First-principles data

HSE06 predicts that the Nb$_{Hf}$-S$_{O}$ complex in monoclinic HfO$_2$ (P2$_1$/c) (charge 0, spin 1/2, on the O site with 3 Hf at a mean 2.08 Å, about C1 symmetry, nucleus: Nb with 6 O at 2.09 to 2.23 Å and 1 S at 2.31 Å, part of the defect and with the most spin) (remark: transition-metal guests' couplings missed their lab check; much of the isotropic part may be the PAW potential's error; the PAW potential put a test molecule's isotropic part far off; the orbital term is left out, and may be large) has a smallest-magnitude principal value of the ⁹³Nb hyperfine tensor of -76.9 MHz, an intermediate-magnitude principal value of the ⁹³Nb hyperfine tensor of -185 MHz, a ⁹³Nb HFC principal value (largest in magnitude) of -404 MHz and a core-polarisation (CP) term in the isotropic HFCC of niobium-93 of -46.2 MHz.